## rhombohedral ordered Ga0.4Al0.6N [R3m], -1.2% isotropic strain within the (0001) plane
r2SCAN results
energy difference ΔE with respect to the unstrained lattice: 5.172 meV per atom
average in-plane stress (tensile positive): -6.251 GPa

## CaHgO2 [R-3m], +1.5% uniaxial strain along [11-20]
PBEsol results
energy difference ΔE with respect to the unstrained lattice: 0.836 meV per atom
σ_uniaxial (tensile > 0): 1.094 GPa

## rhombohedral Sb4Se3 [R-3m], +2% [1-100] uniaxial strain, lateral dimensions fixed
rev-vdW-DF2 results
energy difference ΔE with respect to the unstrained lattice: 2.956 meV per atom
σ_uniaxial (tensile > 0): 1.584 GPa

## hexagonal Mn2Ge [P6_3/mmc], +0.5% isotropic strain within the (0001) plane
SevenNet-0 (machine-learned potential) results
energy difference ΔE with respect to the unstrained lattice: 0.486 meV per atom
average in-plane stress (tensile positive): 1.194 GPa